Simulation summary

* hexagonal Co12Mg2P7 in P-6: r²SCAN average Bader volume of Mg 5.3 Å^3, average Bader volume of Co 10.4 Å^3, average Bader volume of P 14.3 Å^3
* UI4Br in P-1: r²SCAN+rVV10 average Bader volume of U 20.4 Å^3, average Bader volume of I 47.6 Å^3, average Bader volume of Br 40.5 Å^3
* orthorhombic Ga3SnTi12 in Pmmm: r²SCAN magnetic moment per atom 0.0 Bohr magnetons per atom
* Rb4SmTm3Se8 in R-3m: r²SCAN+rVV10 energy above hull (E_hull) 4 meV atom⁻¹, volumetric mass density 5.70 g/cm^3
* orthorhombic HoIS in Pmmn: r²SCAN+rVV10 average volume per atom 33 Å³/atom
* CuAs in P63/mmc: r²SCAN formation enthalpy 0.1 eV/atom
* Sc2Zn2Ga in P4/mbm: r²SCAN imaginary part of the interband dielectric function at 3 eV 9.9, imaginary part of the interband dielectric function at 5 eV 9.3
* tetragonal CaCoGa6 in P4/mmm: r²SCAN 3d orbital population per Co atom (occupied states) 8.0, band center ε_3d − E_F of occupied Co states -1.33 eV, 4s orbital population per Ga atom (occupied states) 1.1, band center ε_4s − E_F of occupied Ga states -6.65 eV, 4p orbital population per Ga atom (occupied states) 2.2, band center ε_4p − E_F of occupied Ga states -3.62 eV